[HSE06] monoclinic gallia, Ga-site Hf adjacent to a Ga vacancy defect (Hf_Ga–Vac_Ga), most favourable atomic arrangement for each defect charge (remark: the supercell may bias an open shell's anisotropy; its two charges lie on unlike sites or axes; not checked against measurements): (0/-2) charge transition level above the VBM at -1.5% hydrostatic volume change = 1.877 eV, (0/-2) charge transition level above the VBM at +1.5% hydrostatic volume change = 1.797 eV, defect level E(0/-2) − E_v, (001) biaxial strain of -2% = 1.841 eV, defect level E(0/-2) − E_v, (001) biaxial strain of +2% = 1.664 eV, (0/-2) charge transition level above the VBM at -1% strain under uniaxial stress along [100] = 1.865 eV, (0/-2) charge transition level above the VBM at +1% strain under uniaxial stress along [100] = 1.799 eV
[HSE06] α-aluminium oxide in R3̄c, No. 167, Al-site Ca adjacent to Al-site Ge (Ca_Al–Ge_Al), most favourable atomic arrangement for each defect charge (remark: the supercell may bias an open shell's anisotropy; not checked against measurements): (+1/0) charge transition level above the VBM at -1.5% hydrostatic volume change = 0.686 eV, (+1/0) charge transition level above the VBM at +1.5% hydrostatic volume change = 0.717 eV, defect level E(+1/0) − E_v, (001) biaxial strain of -2% = 0.698 eV, defect level E(+1/0) − E_v, (001) biaxial strain of +2% = 0.504 eV, (+1/0) charge transition level above the VBM at -1% strain under uniaxial stress along [100], most favorable defect orientation = 0.719 eV, (+1/0) charge transition level above the VBM at +1% strain under uniaxial stress along [100], most favorable defect orientation = 0.695 eV